Calculated properties

BiScBa₂O₆ (Fm3̄m, #225) by r²SCAN+rVV10 → electron effective mass 0.54 m_e
ScYO₂S (P4mm, #99) by DFT (r2SCAN) → electron effective mass 0.86 m_e
RhAg₂O₂F (P3̄m1, #164) by r²SCAN+D3(BJ) → electron effective mass 1.30 m_e
Ca₆SeS₅ (P6̄2m, #189) by DFT-LDA → electron effective mass 0.47 m_e
InAlBa₂O₅ (Fmm2, #42) by HLE16 → electron effective mass 0.54 m_e
ordered Mg₀.₄Cd₀.₂Zn₀.₄Te (Imm2, #44) by DFT (r2SCAN) → electron effective mass 0.15 m_e
RbLiMoO4 (I-4) by r²SCAN+D3(BJ)-ATM → electron effective mass 2.33 m_e
BaSn2F6 (Immm) by r²SCAN+rVV10 → electron effective mass 0.79 m_e